At the vdW-DF level, P(O) (site 1 of 3) in Ba2Hf3O8 (space group C2/m, #12) (site fraction 1/16) shows a net spin magnetization integrated over the cell of 1 μ_B and a maximum local spin moment of 0.576 μ_B.
According to BEEF-vdW, S(Cl) (site 3 of 6) in FeCl3 (space group P1, #1) (site fraction 1/24) has a net spin magnetization integrated over the cell of 1.004 μ_B and a maximum local spin moment of 3.661 μ_B.
At the DFT (PBEsol) level, As(S) (site 2 of 2) in Ag2In2S3Te (space group C2, #5) (site fraction 1/12) (remark: doubtful: the moment doesn't fit the electron count, so bands are partly filled on this k-mesh) shows a net spin magnetization integrated over the cell of 0.888 μ_B and a maximum local spin moment of 0.211 μ_B.
According to r2SCAN meta-GGA, O(i)^{0} in Ba3Rh2BiO9 (space group P-3m1, #164) (supercell size: 30 atoms) has a net spin magnetization integrated over the cell of 5.938 μ_B and a maximum local spin moment of 0.814 μ_B.
According to WC, a neutral I vacancy in a sheet of YInI6 (32-atom cell) has a net spin magnetization integrated over the cell of 1 μ_B and a maximum local spin moment of 0.337 μ_B.
At the DFT (PBEsol) level, Sb substituting for S (next to 1 Li) in Li2ThTl2S4 (space group C2/m) (1 in 16) (remark: doubtful: the moment doesn't fit the electron count, so bands are partly filled on this k-mesh) shows a net spin magnetization integrated over the cell of 0.778 μ_B and a maximum local spin moment of 0.220 μ_B.
At the r2SCAN meta-GGA level, S(F) in B2 KF (site fraction 1/16) shows a net spin magnetization integrated over the cell of 1 μ_B and a maximum local spin moment of 0.514 μ_B.
According to DFT (PBEsol), N(O) (site 8 of 8) in Ta3NbO10 (space group Cm, #8) (x_N = 5%) has a net spin magnetization integrated over the cell of 1 μ_B and a maximum local spin moment of 0.242 μ_B.
At the r2SCAN+D3(BJ) level, V(P)^{0} (next to 2 B) in AlB2P2As (space group Cmc21, #36) (supercell size: 72 atoms) shows a net spin magnetization integrated over the cell of 1 μ_B and a maximum local spin moment of 0.317 μ_B.
According to r2SCAN-L, Si(Al) in YAlGeO5 (space group Pbam, #55) (site fraction 1/4) has a net spin magnetization integrated over the cell of 0.944 μ_B and a maximum local spin moment of 0.144 μ_B.
At the DFT (PBEsol) level, V(F)^{0} (site 3 of 3) in InCrGaF6 (space group C2, #5) (supercell size: 27 atoms) shows a net spin magnetization integrated over the cell of 11 μ_B and a maximum local spin moment of 3.201 μ_B.
According to BEEF-vdW, Sb(Si) (site 1 of 3) in Zr2Co12Si7 (space group P-6, #174) (site fraction 1/14) has a net spin magnetization integrated over the cell of 1.037 μ_B and a maximum local spin moment of 0.108 μ_B.
According to r2SCAN+D4, V(As)^{0} (site 1 of 5) in InGa2B2As5 (space group Cm, #8) (supercell size: 30 atoms) has a net spin magnetization integrated over the cell of 1 μ_B and a maximum local spin moment of 0.427 μ_B.
At the N12 level, N(S) (site 4 of 6) in ZrSn4S6Se4 (space group P3m1, #156) (site fraction 1/18) shows a net spin magnetization integrated over the cell of 0.992 μ_B and a maximum local spin moment of 0.656 μ_B.
At the rVV10 level, W(Pt) (site 3 of 3) in PtS (space group P42/m, #84) (site fraction 1/16) (remark: doubtful: the moment doesn't fit the electron count, so bands are partly filled on this k-mesh) shows a net spin magnetization integrated over the cell of 3.639 μ_B and a maximum local spin moment of 2.057 μ_B.
According to optPBE-vdW, Sn(In) (site 4 of 8) in In4TeSe2S (space group Pm, #6) (site fraction 1/16) (remark: doubtful: the moment doesn't fit the electron count, so bands are partly filled on this k-mesh) has a net spin magnetization integrated over the cell of 0.633 μ_B and a maximum local spin moment of 0.083 μ_B.
According to HSE06 hybrid DFT, Au(Si) (site 2 of 5) in 15R-SiC (site fraction 1/20) (remark: doubtful) has a net spin magnetization integrated over the cell of 0.500 μ_B and a maximum local spin moment of 0.106 μ_B.
According to HSE06 hybrid DFT, Sr(La)^{0} (site 2 of 4) in Sr3La4O9 (space group R3, #146) (supercell size: 32 atoms) has a net spin magnetization integrated over the cell of 1 μ_B and a maximum local spin moment of 0.152 μ_B.
According to PBEsol+D3(BJ), a neutral As interstitial in In2AlPAs2 (space group P1) (24-atom cell) (remark: doubtful) has a net spin magnetization integrated over the cell of 0.103 μ_B and a maximum local spin moment of 0.029 μ_B.
At the r2SCAN meta-GGA level, F(i)^{0} in AcHgO6I (space group P312, #149) (supercell size: 27 atoms) (remark: doubtful) shows a net spin magnetization integrated over the cell of 1 μ_B.
At the WC level, Ge(Zn) in chalcopyrite ZnSiAs2 (x_Ge = 6.25%) shows a net spin magnetization integrated over the cell of 0.001 μ_B and a maximum local spin moment of 0.001 μ_B.
At the DFT (PBEsol) level, C(Se) in NaCl-type MgSe (site fraction 1/27) shows a net spin magnetization integrated over the cell of 2 μ_B and a maximum local spin moment of 0.961 μ_B.
At the r2SCAN meta-GGA level, Na(Mn)^{0} in Na2MnSnSe4 (space group P-4, #81) (supercell size: 32 atoms) shows a net spin magnetization integrated over the cell of 4 μ_B and a maximum local spin moment of 4.397 μ_B.
At the r2SCAN+rVV10 level, Cl(S) (site 3 of 4) in Sn5S8Se2 (space group P-3m1, #164) (site fraction 1/24) (remark: doubtful) shows a net spin magnetization integrated over the cell of 0.261 μ_B and a maximum local spin moment of 0.024 μ_B.
At the r2SCAN+rVV10 level, V(Cu)^{0} in FeCuBi2O6 (space group R3, #146) (supercell size: 40 atoms) (remark: not the ground state; doubtful) shows a net spin magnetization integrated over the cell of 11 μ_B and a maximum local spin moment of 3.655 μ_B.
According to PBEsol+SOC, Nb substituting for Si in Si2N2O (space group Cmc21) (1 in 16) has a net spin magnetization integrated over the cell of 0.999 μ_B and a maximum absolute local orbital moment of 0.027 μ_B.
At the SCAN+rVV10 level, Fe(S) (site 1 of 3) in ZrS3 (space group P21/m, #11) (x_Fe = 2.78%) shows a net spin magnetization integrated over the cell of 2 μ_B and a maximum local spin moment of 2.534 μ_B.
At the r2SCAN meta-GGA level, Nb(Ga) in Ga2Te5 (space group I4/m, #87) (x_Nb = 6.25%) shows a net spin magnetization integrated over the cell of 2 μ_B and a maximum local spin moment of 1.440 μ_B.
According to DFT (PBEsol), a neutral As vacancy in CaMn2NAs (space group Cmcm) (30-atom cell) (remark: doubtful) has a net spin magnetization integrated over the cell of 0.003 μ_B and a maximum local spin moment of 2.189 μ_B.
According to DFT (PBEsol), a neutral Sb vacancy (site 1 of 2) in Al3As2Sb (space group Pm) (48-atom cell) has a net spin magnetization integrated over the cell of 1 μ_B and a maximum local spin moment of 0.148 μ_B.
According to r2SCAN meta-GGA, N(i)^{0} in Mo2N3 (space group Cm, #8) (supercell size: 30 atoms) has a net spin magnetization integrated over the cell of 0.958 μ_B and a maximum local spin moment of 0.359 μ_B.
At the PBEsol+SOC level, Sn substituting for Ta (3-fold site) in Ba5Ta4O15 (space group P-3m1) (1 in 4) shows a net spin magnetization integrated over the cell of 1.001 μ_B, a maximum local spin moment of 0.277 μ_B and a maximum absolute local orbital moment of 0.006 μ_B.